DFT results

MgSc5CuNi5 (Cm, monoclinic) by HSE06 => heat of formation -0.4 eV per atom
CrMnSe4 (P2/m, monoclinic), ultrathin sheet, 2 monolayers by optB86b-vdW => density of states N(E) averaged over approximately EF ± 0.2 eV 0.400 states/eV per atom, near-EF spin polarization 68.05 %, highest spin moment of any atom 2.958 Bohr magnetons
Co2Cu2Al(001) (I4/mmm, tetragonal), film thickness 14.2 Å by GGA-PBEsol => workfunction 4.6 eV
La2BiTe (R-3m, rhombohedral), bromine at the tellurium position (BrTe), 1 out of 7 by BLYP (remark: doubtful: it includes the strain energy of another functional's geometry) => energy of substitution 0.3 eV
Zr2Si (I4/mcm), Mo substituting for Si, 1 in 8 by r²SCAN => energy of substitution 3.4 eV
Zn4P2Sb3As3 (P1) by PET-OMAD-S (machine-learned potential) => bulk modulus B0 59 GPa
SnPt3S4Se4 (Cm, monoclinic), neutral selenium vacancy (VSe) (site 4 of 4), 36-atom supercell, referenced to the pure elements by r2SCAN+D3(BJ) (remark: doubtful: it includes the strain energy of another functional's geometry) => ΔEf 2.6 eV
HoPO4 (I41/amd), (110) surface, 4.9 Å film by r²SCAN (remark: doubtful: it includes the strain energy of another functional's geometry) => E_surf 0.5 J/m²
WPd4(001) (I4/m, tetragonal), film thickness 9.6 Å by MS1 (remark: doubtful: it includes the strain energy of another functional's geometry) => E_surf 2.3 J/m²
NbAu2(001) (I4/mmm, tetragonal), film thickness 12.1 Å by HISS (remark: doubtful) => density of states N(E) averaged over approximately EF ± 0.2 eV 0.570 states/eV per atom
Al2BP2As(11-20) (P3m1, trigonal), film thickness 9.2 Å by GGA-PBEsol => ionization potential 5.2 eV
Mg5Pd6Sn (P2/m), (001) surface, 19.9 Å film by GGA-PBEsol => workfunction 4.2 eV
ordered Hf0.5Zr0.5O2 (I4_1md, tetragonal), tantalum at the hafnium position (TaHf), 1 out of 4 by r²SCAN => total spin magnetic moment of the cell 1 Bohr magnetons, highest spin moment of any atom 0.465 Bohr magnetons
ordered W0.5Mo0.5STe (Pm, monoclinic) by r2SCAN+D3(BJ) => optical absorption threshold at 10 per micron 1.592 eV, optical reflectance for 589 nm light 41.94 %, RI at 589 nm 4.351, k (589 nm) 1.159, RI at 193 nm 1.613, k (193 nm) 2.163
Sc4HfPd5 (P4/mmm), (101) surface, 12.8 Å film by HSE06 => calculated electronic band gap 0.0 eV
TiPtCu4 (F-43m), Ta substituting for Ti, 1 in 4 by r2SCAN+SOC => density of states N(E) averaged over approximately EF ± 0.4 eV 0.449 states/eV per atom